Th3Tc2Ge3 in Cmcm was studied in r2SCAN, where its theoretical density equals 10.52 g/cm^3, its energy relative to competing phases equals 144 meV per atom, its cohesive energy Ec equals 5.83 eV per atom and its total DOS at the Fermi energy equals 0.80 per eV per atom. Within r2SCAN, Reuss's bound at 300 K, SrCu2S2 in I4/mmm is found to have a bulk modulus in the Reuss approximation at T = 300 K from the r2SCAN meta-GGA of 69.7 GPa. NaTl2TaTe4 in I-42m was studied in r2SCAN+rVV10, where its total (electronic + ionic) dielectric constant equals 20.8. Within HSE06, Ag2CO3 in P21/m is found to have a calculated lowest direct bandgap of 2.81 eV, a theoretical density of 5.57 g/cm^3 and an energy relative to competing phases of -66 meV per atom. In experiments on it, the density is 6077 kg/m³ (298 K). Within HSE06, vacancy-ordered double perovskite Cs2ZrI6 is found to have a calculated lowest direct bandgap of 2.71 eV. Ba4Mg21Te5 in P321 was studied in r2SCAN+rVV10, where its total magnetic moment per atom equals 0.00 Bohr magnetons per atom. CsSbAsF7 in P-1 was studied in r2SCAN, where its theoretical density equals 4.14 g/cm^3, its energy relative to competing phases equals 12 meV per atom and its cohesive energy Ec equals 3.78 eV per atom. CsBr3 in Pnma was studied in r2SCAN, where its reflectance at a wavelength of 58.4 nm from time-dependent density functional theory equals 7.1 %, its reflectance at a wavelength of 30.4 nm from time-dependent density functional theory equals 0.32 %, its attenuation length at a wavelength of 58.4 nm from time-dependent DFT equals 12.9 nm, its attenuation length at a wavelength of 30.4 nm from time-dependent DFT equals 117.2 nm and its optical penetration depth at 30.4 nm divided by that at 58.4 nm equals 9.1. Within r2SCAN, NdZn2 in Imma is found to have a theoretical density of 7.22 g/cm^3, an energy relative to competing phases of -45 meV per atom and a total DOS at the Fermi energy of 0.81 per eV per atom. Lu2NBr2 in R-3m was studied in rev-vdW-DF2, where its formation energy from the elements equals -1.77 eV per atom. Within r2SCAN, Cs2BaF4 in Pbam is found to have a theoretical density of 4.42 g/cm^3 and a cohesive energy Ec of 4.37 eV per atom. VRe2B4 in Immm was studied in PBE, where its transport spin polarisation Pt (negative for minority spin) equals 0.0 %.